DFT results

Calculations on the reaction O-H* + Hf(OiPr)4 → O-Hf(OiPr)3* + iPrOH (Hf(OiPr)4 = tetraisopropoxohafnium) on model SiOCH: methylated a-SiO2, 2.8 Si-CH3 nm⁻², 1.4 OH nm⁻² (slab cell with a surface area of 1.45 nm²) with r2SCAN+rVV10 (remark: one patch of a glass that a learned potential made; the slab may have a lower form) yield a dTS(H–O) of the bond formed in the reaction of 1.25 angstrom, a dTS(Hf–O) of the bond formed in the reaction of 2.39 angstrom, a dTS(O–H) of the bond cleaved in the reaction of 1.17 angstrom, a dTS(Hf–O) of the bond cleaved in the reaction of 2.11 angstrom, a lower bound on the magnitude of the imaginary vibrational frequency at the transition state of 579 cm-1 and a ZPE correction to the transition-state energy, relative to the separated reactants of -0.02 eV.
Calculations on the reaction aniline → NHPh* + H* (by N-H scission) on bare RuO2(110) (1.18 nm² cell) with r2SCAN+rVV10 (remark: r2SCAN+rVV10's magnetism here may be an artefact) yield a dTS(H–O) of the bond formed in the reaction of 1.21 angstrom, a dTS(N–H) of the bond cleaved in the reaction of 1.33 angstrom and a lower bound on the magnitude of the imaginary vibrational frequency at the transition state of 1206 cm-1.
Calculations on the reaction BuSH → SBu* + H* (by S-H scission; BuSH = butanethiol) on a-HfO2 surface covered with fluorine at 6.7 atoms/nm² (slab cell with a surface area of 1.19 nm²) with r2SCAN+rVV10 (remark: one patch of a glass that a learned potential made; the slab has a lower form) yield a dTS(H–O) of the bond formed in the reaction of 1.20 angstrom, a dTS(S–Hf) of the bond formed in the reaction of 2.69 angstrom, a dTS(S–H) of the bond cleaved in the reaction of 1.65 angstrom and a lower bound on the magnitude of the imaginary vibrational frequency at the transition state of 649 cm-1.
Calculations on the reaction O-H* + Hf(MeCp)2Me(OMe) → O-Hf(MeCp)2Me* + MeOH (Hf(MeCp)2Me(OMe) = methoxo(methyl)bis(methylcyclopentadienyl)hafnium) on Cu native-oxide surrogate, Cu2O(100) with 5.6 bridging OH per square nanometer (slab cell with a surface area of 1.43 nm²) with r2SCAN+rVV10 yield a dTS(H–O) of the bond formed in the reaction of 1.17 angstrom, a dTS(Hf–O) of the bond formed in the reaction of 2.28 angstrom, a dTS(O–H) of the bond cleaved in the reaction of 1.24 angstrom, a dTS(Hf–O) of the bond cleaved in the reaction of 2.20 angstrom, a lower bound on the magnitude of the imaginary vibrational frequency at the transition state of 724 cm-1 and a ZPE correction to the transition-state energy, relative to the separated reactants of -0.03 eV.